First-principles data

At the DFT (r2SCAN) level, amorphous Ge20Si14Se42Te24 (remark: a learned potential made the glass) shows a static dielectric constant of 12.1.

At the r2SCAN with HSE06's shift level, non-crystalline SiAlON (31.1 at.% Si, 3.8 at.% Al, 59.2 at.% O and 5.9 at.% N) (remark: a learned potential made the glass) shows a calculated E_Tauc of 6.40 eV and a n(633 nm) of 1.528.

According to hybrid DFT (HSE06), non-crystalline Se-As-S (22 at.% As and 12.5 at.% S, balance Se) (remark: a learned potential made the glass) has a calculated Eg (without band tails) of 2.31 eV.

According to r2SCAN+rVV10, non-crystalline SiAlMgSrON (18.6 at.% Si, 10.2 at.% Al, 10.2 at.% Mg, 5.3 at.% Sr, 31.2 at.% O and 24.5 at.% N) (remark: a learned potential made the glass) has a mass density of 3.172 g/cc, a Young modulus of 131 GPa, an average cation coordination number of 4.50, a mean bond length ⟨d⟩ of 1.982 Å and a formation energy of -2.22 eV atom⁻¹.

At the r2SCAN with HSE06's shift level, non-crystalline aluminum silicon boron calcium oxide (Si/(Al+Si+B+Ca) = 0.25, B/(Al+Si+B+Ca) = 0.19, Ca/(Al+Si+B+Ca) = 0.14) (remark: a learned potential made the glass) shows a calculated E_Tauc of 6.47 eV and a n(633 nm) of 1.582.

According to r2SCAN with HSE06's shift, non-crystalline SiAlON (24.4 at.% Si, 14.3 at.% Al, 43.5 at.% O and 17.8 at.% N) (remark: a learned potential made the glass) has a calculated E_Tauc of 5.45 eV and a n(633 nm) of 1.711.

According to DFT (r2SCAN), non-crystalline ZTO (Sn:Zn = 57:43) (remark: a learned potential made the glass) has a static dielectric constant of 15.0.

At the DFT (r2SCAN) level, non-crystalline titanium niobium tantalum oxide (Nb/(Ti+Nb+Ta) = 0.36, Ta/(Ti+Nb+Ta) = 0.16) (remark: a learned potential made the glass) shows a static dielectric constant of 24.7.

At the a learned potential level, non-crystalline Se-Ge-Te (37 at.% Ge and 23.9 at.% Te, balance Se) shows a mass density of 4.664 g/cc, a number of atoms per unit volume of 31.82 atoms/nm³ and a mean number of nearest neighbours per atom of 2.764.

According to r2SCAN+rVV10, amorphous B66P19Al15 oxide (remark: a learned potential made the glass) has a mass density of 2.144 g/cc, a Young modulus of 40.1 GPa, an average cation coordination number of 3.44, a mean bond length ⟨d⟩ of 1.481 Å and a formation energy of -2.57 eV atom⁻¹.

At the r2SCAN with HSE06's shift level, amorphous Y56Al28Zr16 oxide (remark: a learned potential made the glass) shows a calculated E_Tauc of 5.42 eV and a n(633 nm) of 1.941.

At the hybrid DFT (HSE06) level, non-crystalline As-Se-Ge (41.5 at.% Se and 11.5 at.% Ge, balance As) (remark: a learned potential made the glass) shows a calculated Eg (without band tails) of 2.08 eV.

At the r2SCAN with HSE06's shift level, non-crystalline Ge-Se-As (33 at.% Se and 22 at.% As, balance Ge) (remark: a learned potential made the glass) shows a n(1550 nm) of 3.966.

At the r2SCAN with HSE06's shift level, non-crystalline Se-Ge-Te (34 at.% Ge and 21 at.% Te, balance Se) (remark: a learned potential made the glass) shows a n(1550 nm) of 3.047.

At the r2SCAN with HSE06's shift level, non-crystalline silicon germanium tellurium oxide (Si0.27Ge0.12Te0.61O2) (remark: a learned potential made the glass) shows a calculated E_Tauc of 3.86 eV and a n(633 nm) of 1.928.

At the r2SCAN with HSE06's shift level, non-crystalline hafnium barium aluminum oxide (Ba/(Hf+Ba+Al) = 0.17, Al/(Hf+Ba+Al) = 0.12) (remark: a learned potential made the glass) shows a calculated E_Tauc of 5.61 eV and a n(633 nm) of 1.957.

According to r2SCAN with HSE06's shift, non-crystalline zirconium hafnium titanium tantalum oxide (Hf/(Zr+Hf+Ti+Ta) = 0.25, Ti/(Zr+Hf+Ti+Ta) = 0.25, Ta/(Zr+Hf+Ti+Ta) = 0.08) (remark: a learned potential made the glass) has a calculated E_Tauc of 4.36 eV and a n(633 nm) of 2.187.

At the DFT (r2SCAN) level, a-Co-B-Fe (18 at.% B and 12 at.% Fe, balance Co) (remark: a learned potential made the glass) shows a mass density of 8.289 g/cc, a mean number of nearest neighbours of 12.3, a mean bond length ⟨d⟩ of 2.423 Å and a formation energy of 0.0293 eV atom⁻¹.

According to r2SCAN+rVV10, non-crystalline zinc aluminum tin oxide (Al/(Zn+Al+Sn) = 0.19, Sn/(Zn+Al+Sn) = 0.15) (remark: a learned potential made the glass) has a mass density of 5.420 g/cc, a Young modulus of 116 GPa, an average cation coordination number of 4.60, a mean bond length ⟨d⟩ of 1.975 Å and a formation energy of -1.95 eV atom⁻¹.

At the DFT (r2SCAN) level, non-crystalline silicon aluminum calcium oxide (Al/(Si+Al+Ca) = 0.33, Ca/(Si+Al+Ca) = 0.13) (remark: a learned potential made the glass) shows a static dielectric constant of 5.76.

At the r2SCAN+rVV10 level, amorphous B60Si40 at 2.282 g/cm³ (remark: a learned potential made the glass) shows a Young modulus of 169 GPa, a mean number of nearest neighbours of 5.02, a mean bond length ⟨d⟩ of 1.990 Å, a formation energy of 0.301 eV atom⁻¹ and a pressure of -3.8 GPa.

At the r2SCAN+rVV10 level, non-crystalline hafnium zirconium magnesium silicon oxide (Zr/(Hf+Zr+Mg+Si) = 0.24, Mg/(Hf+Zr+Mg+Si) = 0.19, Si/(Hf+Zr+Mg+Si) = 0.14) (remark: a learned potential made the glass) shows a mass density of 6.540 g/cc, a Young modulus of 124 GPa, an average cation coordination number of 5.74, a mean bond length ⟨d⟩ of 2.050 Å and a formation energy of -3.48 eV atom⁻¹.

According to r2SCAN with HSE06's shift, non-crystalline tin indium silicon gallium oxide (In/(Sn+In+Si+Ga) = 0.27, Si/(Sn+In+Si+Ga) = 0.25, Ga/(Sn+In+Si+Ga) = 0.06) (remark: a learned potential made the glass) has a calculated E_Tauc of 2.81 eV and a n(633 nm) of 1.925.

At the r2SCAN+rVV10 level, non-crystalline hafnium titanium tantalum oxide (Hf0.83Ti0.09Ta0.08O2.04) (remark: a learned potential made the glass) shows a mass density of 8.926 g/cc, a Young modulus of 139 GPa, an average cation coordination number of 6.31, a mean bond length ⟨d⟩ of 2.083 Å and a formation energy of -3.63 eV atom⁻¹.

According to r2SCAN with HSE06's shift, non-crystalline zinc indium aluminum oxide (In/(Zn+In+Al) = 0.25, Al/(Zn+In+Al) = 0.1) (remark: a learned potential made the glass) has a n(633 nm) of 2.056.

According to DFT (r2SCAN), non-crystalline indium hafnium oxide (In0.87Hf0.13O1.565) (remark: a learned potential made the glass) has a static dielectric constant of 17.0.

At the r2SCAN+rVV10 level, non-crystalline C-Si-B-O (38 at.% Si, 13 at.% B and 6 at.% O, balance C, ρ = 2.226 g/cm³) (remark: a learned potential made the glass) shows a Young modulus of 174 GPa, a mean bond length ⟨d⟩ of 1.848 Å, a formation energy of 0.0317 eV atom⁻¹ and a pressure of -7.7 GPa.

At the DFT (r2SCAN) level, non-crystalline tin zinc magnesium oxide (Zn/(Sn+Zn+Mg) = 0.27, Mg/(Sn+Zn+Mg) = 0.16) (remark: a learned potential made the glass) shows a static dielectric constant of 14.3.

At the DFT (r2SCAN) level, non-crystalline tin aluminum indium oxide (Al/(Sn+Al+In) = 0.25, In/(Sn+Al+In) = 0.09) (remark: a learned potential made the glass) shows a static dielectric constant of 12.9.

At the DFT (r2SCAN) level, amorphous Si93Al7 oxide (remark: a learned potential made the glass) shows a static dielectric constant of 4.02.

According to r2SCAN with HSE06's shift, non-crystalline Te-Ag-Si (19 at.% Ag and 11 at.% Si, balance Te) (remark: a learned potential made the glass) has a n(1550 nm) of 4.500.

According to r2SCAN with HSE06's shift, non-crystalline silicon boron oxide (B/(Si+B) = 0.41) (remark: a learned potential made the glass) has a calculated E_Tauc of 8.29 eV and a n(633 nm) of 1.471.